Computed values

Calculations on an O vacancy near the interface of HfO2/SiO2 on Si(001) (0.3 Å into the Si from interface 1, the upper (001) face of Si against SiO2, total charge 0, reaction: Si-Si + HF → Si-F + H-Si) with HSE06 (remark: one path at one site in one model; not checked against measurements) yield an initial-state energy relative to the isolated neutral site and gas-phase HF of 0.36 eV and a ΔEFS vs. neutral site + HF(g) of -0.04 eV.